Q: What does ωB97M-V/SMD//B3LYP-D4 give for the intermediate in the aqueous cleavage of the Si-H bond of Si(SiH3)3-H (a cluster model of silicon) by OH⁻ (4 further explicit waters, etchant at 1 mol/L, associative path; at this point: adduct)?
A: The Si-H Wiberg bond order (bond to the leaving group) is 0.68, the intrinsic atomic orbital charge on the central Si is 0.26 e, the intrinsic atomic orbital charge on the leaving H is -0.29 e and the Si-O Wiberg bond order (new bond) is 0.35.